Computed values

Formula, Case, Method, Remark, Total electron-impact ionization cross section at 15 eV [Å²], Total electron-impact ionization cross section at 20 eV [Å²], Total electron-impact ionization cross section at 30 eV [Å²], Total electron-impact ionization cross section at 50 eV [Å²], Total electron-impact ionization cross section at 70 eV [Å²], Total electron-impact ionization cross section at 100 eV [Å²]
gaseous Sn(OH)4, name: tetrahydroxotin, binary-encounter-Bethe (BEB) theory on G0W0 levels//ωB97X-D3(BJ), not checked against measurements, 0.932, 3.14, 6.63, 9.98, 11.0, 11.2